Computed values

r²SCAN predicts that PrAg7O12 in Im-3 has a unit-cell parameter a of 7.851 Å, a theoretical density of 7.465 g/cm^3, a ⟨dNN⟩ of 2.085 Å, a shortest Pr–X distance (X in the first shell) of 2.705 Å and a maximum first-shell bond length around praseodymium of 2.705 Å.
r²SCAN gives infinite-layer SrCuO2 in P4/mmm a bulk elastic modulus of 124 GPa.
B3LYP gives corundum-type Mg4O9Ta2 a computed bandgap of 6.27 eV.
SevenNet-l3i5 (machine-learned potential) gives trigonal Ni-Ag-In compound NiAg2In3 in P3m1, #156 an elastic stiffness coefficient c11 of 52.10 GPa, an elastic stiffness coefficient c12 of 47.68 GPa, an elastic stiffness coefficient c13 of 54.08 GPa, an elastic stiffness coefficient c33 of 84.73 GPa and an elastic stiffness coefficient c44 of -24.97 GPa.
r²SCAN predicts that rhombohedral BrClCsNaO8 in R3m, #160 has a strong optical absorption onset E_onset at 10 μm⁻¹ of 5.419 eV, a power reflection coefficient at 589 nm of 6.542 %, a refractive index at a wavelength of 589 nm of 1.687, an extinction coefficient at 589 nm of 0.000, a refractive index at a wavelength of 193 nm of 1.723 and an extinction coefficient at 193 nm of 0.528.
LDA gives hexagonal nickel copper germanide (Ni6CuGe) in P-6m2, #187 (+3% [1-100] uniaxial strain) a magnetic moment per atom of 0.12 Bohr magnetons per atom.
HSE06 predicts that monoclinic CuSTeY in P2_1/c, #14 has a computed bandgap of 1.18 eV.
r²SCAN predicts that monoclinic Be4Mg2SeTe5 in Cm, #8 (remark: doubtful) has an orientationally averaged effective hole mass (harmonic average) of 0.398 m₀.
r²SCAN predicts that trigonal Se4Sn3Te2Zn3 in P3m1, #156 has a theoretical density of 4.859 g/cm^3, a ⟨dNN⟩ of 2.630 Å, a unit-cell parameter a of 4.126 Å, a lattice constant c of 26.04 Å and a mean distance between the tin site and the 4 closest atoms of 3.046 Å.
PBEsol predicts that cubic Cr-Ir compound CrIr3 in Pm-3m, #221 has a N(E) within ~0.2 eV of EF of 0.707 states/eV per atom, a mean Fermi speed of 5.819 10⁵ m/s, an electron spin polarization in an energy window around EF of 39.30 % and a largest on-site spin moment of 1.501 μB.
rSCAN gives tetragonal HgPb4SSe4 in I4/m, #87 a computed bandgap of 0.28 eV.
HSE06 gives tetragonal thallium gold antimonide (TlAu2Sb) in P4/mmm, #123 a N(E) within ~0.2 eV of EF of 0.363 states/eV per atom and a mean Fermi speed of 11.00 10⁵ m/s.